Calculated properties

We ran r2SCAN on an O atom (bonded to 3 In and 1 Ga; 3.50 Å from the defect) at an O vacancy with one H 4.1 Å away (charge -1; as H on metal; the missing O was bonded to 1 In and 2 Ga; the metals nearest to the vacant site are In at 1.6 Å, In at 1.6 Å, In at 2.9 Å, In at 3.2 Å and Ga at 3.5 Å) in amorphous In-Ga oxide (In:Ga = 2:1) (remark: not checked against measurements; a learned potential made the glass; metals trap two of the electrons, and in HSE06 such forms are almost never as stable as charge +1; without the cell's charged background, about 0.2 eV higher per unit of positive charge; with the core hole its sign may differ) and found that its initial-state O 1s core-level binding energy shift relative to the O average in the defect-free film is 0.36 eV and its O 1s binding energy shift without final-state effects, relative to the same atom in the absence of the defect is -0.29 eV.